| Crystal | Case | Method | Remark | Standard free energy change ΔG° at 25 °C [kJ/mol] |
|---|---|---|---|---|
| aqueous conversion of [Hf(O2)(OH)3(H2O)2]⁻ (distorted pentagonal bipyramidal, singlet, ligand bound by 2 O) to [Hf(O2)(OH)3(H2O)]⁻ (trigonal prismatic, singlet, ligand bound by 2 O) | balanced by liquid water; ligand, in any protonation state: peroxide | LC-ωPBE-D3(BJ)/SMD//B3LYP-D4 with no outer waters | not checked against measurements | 1.9 |
| aqueous conversion of [Bi(NH3)3(H2O)3]³⁺ (roughly octahedral, singlet) to [Bi(NH3)3(H2O)5]³⁺ (dodecahedral, singlet) | balanced by liquid water | LC-ωPBE-D3(BJ)/SMD//B3LYP-D4 with no outer waters | not checked against measurements | 14.2 |
| aqueous conversion of [Hg(C3H4N2)(H2O)5]²⁺ (distorted octahedral, singlet, ligand bound by 1 ring N, protonated at ring N) to [Hg(C3H4N2)(H2O)2]²⁺ (T-shaped, singlet, ligand bound by 1 ring N, protonated at ring N) | balanced by liquid water; ligand, in any protonation state: imidazole | PBE0-D3(BJ)/SMD//B3LYP-D4 with no outer waters | not checked against measurements | -4.0 |
| aqueous conversion of [Zn(C2H3O2)2(H2O)4] (octahedral, singlet, ligand bound by 2 carboxyl O) to [Zn(C2H3O2)2(H2O)2] (octahedral, singlet, ligand bound by 4 carboxyl O) | balanced by liquid water; ligand, in any protonation state: acetate | PBE0-D3(BJ)/SMD//B3LYP-D4 with no outer waters | not checked against measurements | -6.9 |
| aqueous conversion of [Ta(C2H3O2)(OH)5]⁻ (octahedral, singlet, ligand bound by 1 carboxyl O) to [TaO(C2H3O2)(OH)3]⁻ (octahedral, singlet, ligand bound by 2 carboxyl O) | balanced by liquid water; ligand, in any protonation state: acetate | ωB97M-V/SMD//B3LYP-D4 with no outer waters | not checked against measurements | -5.2 |
| aqueous conversion of [ZnBr(H2O)5]⁺ (octahedral, singlet) to [ZnBr(H2O)3]⁺ (tetrahedral, singlet) | balanced by liquid water | r2SCAN-D4/SMD//B3LYP-D4 with no outer waters | not checked against measurements | 6.6 |
| aqueous conversion of [WO(C4H4O5)(OH)2] (distorted octahedral, singlet, ligand bound by 1 alcohol O and 2 carboxyl O, protonated at carboxyl O) to [WO2(C4H5O5)(OH)(H2O)] (octahedral, singlet, ligand bound by 1 alcohol O and 1 carboxyl O, protonated at carboxyl O ×2) | balanced by liquid water; ligand, in any protonation state: L-malate | PBE0-D3(BJ)/SMD//B3LYP-D4 with no outer waters | not checked against measurements | 14.4 |
| aqueous conversion of [Ru(C6H15NO3)(H2O)3]³⁺ (octahedral, doublet, ligand bound by 2 alcohol OH and 1 amine N, protonated at alcohol O and coordinated alcohol O ×2) to [Ru(C6H16NO3)(OH)(H2O)4]³⁺ (octahedral, doublet, ligand bound by 1 alcohol OH, protonated at alcohol O ×2, amine N and coordinated alcohol O) | balanced by liquid water; ligand, in any protonation state: triethanolamine | r2SCAN-D4/SMD//B3LYP-D4 with no outer waters | not checked against measurements | 34.1 |
| the aqueous conversion of [Bi(C3H4N2)(OH)(H2O)4]²⁺ (pentagonal pyramidal, singlet, ligand bound by 1 ring N, protonated at ring N) to [Bi(C3H4N2)(OH)(H2O)3]²⁺ (square pyramidal, singlet, ligand bound by 1 ring N, protonated at ring N) | balanced by liquid water; ligand, in any protonation state: pyrazole | ωB97M-V/SMD//B3LYP-D4 with no outer waters | not checked against measurements | 0.1 |
| aqueous conversion of [Ti(C4H4O6)(OH)2(H2O)2] (distorted octahedral, singlet, ligand bound by 1 alcohol O and 1 carboxyl O, protonated at alcohol O and carboxyl O) to [Ti(C4H3O6)(OH)(H2O)2] (octahedral, singlet, ligand bound by 1 alcohol O and 2 carboxyl O, protonated at alcohol O) | balanced by liquid water; ligand, in any protonation state: L-tartrate | PBE0-D3(BJ)/SMD//B3LYP-D4 with no outer waters | not checked against measurements | 3.0 |
| aqueous conversion of [Ca(NH2OH)(H2O)7]²⁺ (square antiprismatic, singlet, ligand bound by 1 O on N, protonated at amine N) to [Ca(NH2OH)(H2O)6]²⁺ (capped trigonal prismatic, singlet, ligand bound by 1 O on N, protonated at amine N) | balanced by liquid water; ligand, in any protonation state: hydroxylamine | PBE0-D3(BJ)/SMD//B3LYP-D4 with no outer waters | not checked against measurements | -5.6 |
| aqueous conversion of [Cu(C6H4O2)2]²⁻ (square planar, doublet, ligand bound by 4 phenolic O) to [Cu(C6H4O2)(C6H5O2)(OH)]²⁻ (square planar, doublet, ligand bound by 3 phenolic O, protonated at phenolic O) | balanced by liquid water; ligand, in any protonation state: catecholate | r2SCAN-D4/SMD//B3LYP-D4 with no outer waters | not checked against measurements | 31.3 |